{"formula": "monoclinic K4P4O8N4H4·4H2O", "sg": "P21/c", "xc": "HSE06", "calculated band gap [eV]": 6.0}
{"formula": "monoclinic S3Sc6SeSi2", "sg": "C2/m", "xc": "HSE06", "calculated band gap [eV]": 0.0}
{"formula": "PbHgNpBr6", "sg": "P-31c", "xc": "r²SCAN+rVV10", "calculated band gap [eV]": 0.5}
{"formula": "monoclinic Br2HgIK", "sg": "P21/m", "xc": "HSE06", "calculated band gap [eV]": 3.0}
{"formula": "monoclinic S4Sc4Se", "sg": "C2/m", "xc": "HSE06", "calculated band gap [eV]": 0.0}
{"formula": "monoclinic ordered Sr0.2Ca0.8Se", "sg": "C2/m", "xc": "HSE06", "calculated band gap [eV]": 3.0}
{"formula": "orthorhombic magnesium tantalum nitride Mg2TaN3", "sg": "Cmc21", "xc": "HSE06", "calculated band gap [eV]": 4.2}
{"formula": "trigonal intermetallic Cu3Bi", "sg": "P-3m1", "xc": "r²SCAN+rVV10", "calculated band gap [eV]": 0.0}
{"formula": "monoclinic BaFe2O14P4", "sg": "C2/c", "xc": "r²SCAN+U", "calculated band gap [eV]": 2.7}
{"formula": "LaAu9Bi2", "sg": "R-3m", "xc": "HSE06", "calculated band gap [eV]": 0.0}
{"formula": "LiCoFeO4", "sg": "Imma", "xc": "HSE06", "calculated band gap [eV]": 2.9}
{"formula": "triclinic C5H5F5O2Zn", "sg": "P-1", "xc": "r²SCAN+rVV10", "calculated band gap [eV]": 3.4}